ZrLuSb in I4/mmm | r²SCAN+rVV10 | maximum plasma frequency over all directions: 3.70 eV | intermediate-to-minimum plasma frequency ratio: 1.3
La3Sn2Ge3 in Cmcm | r²SCAN+rVV10 | maximum plasma frequency over all directions: 4.56 eV | plasma frequency anisotropy (ωp,max − ωp,min): 3.60 eV
Nb5B8Cl2 in P-3m1 | r²SCAN+rVV10 | maximum plasma frequency over all directions: 6.21 eV | plasma frequency anisotropy (ωp,max − ωp,min): 4.68 eV
Pt7Pr5Sr2 in Cmcm | r²SCAN+rVV10 | maximum plasma frequency over all directions: 4.52 eV | plasma frequency anisotropy (ωp,max − ωp,min): 3.55 eV
Ru2La2I in P6_3/mmc | r²SCAN+rVV10 | maximum plasma frequency over all directions: 2.23 eV | intermediate-to-minimum plasma frequency ratio: 4.1
Bi6Ni2I3 in Imm2 | r²SCAN+rVV10 | maximum plasma frequency over all directions: 2.99 eV | plasma frequency anisotropy (ωp,max − ωp,min): 1.30 eV
PrB2C2 in P4/mbm | r²SCAN+rVV10 | maximum plasma frequency over all directions: 5.31 eV | plasma frequency anisotropy (ωp,max − ωp,min): 0.36 eV
KSrNi4As4 in Cmmm | r²SCAN+rVV10 | maximum plasma frequency over all directions: 4.77 eV | plasma frequency anisotropy (ωp,max − ωp,min): 2.43 eV
AlAgCu2Pt7O2 in R3m | r²SCAN+rVV10 | maximum plasma frequency over all directions: 6.48 eV | plasma frequency anisotropy (ωp,max − ωp,min): 6.06 eV
ScRuP in P-62m | r²SCAN+rVV10 | maximum plasma frequency over all directions: 6.85 eV | plasma frequency anisotropy (ωp,max − ωp,min): 5.31 eV
GaTi2O in P6_3/mmc | r²SCAN+rVV10 | maximum plasma frequency over all directions: 3.06 eV | plasma frequency anisotropy (ωp,max − ωp,min): 1.02 eV
Ga5W2 in P4/mbm | r²SCAN+rVV10 | maximum plasma frequency over all directions: 3.83 eV | plasma frequency anisotropy (ωp,max − ωp,min): 0.80 eV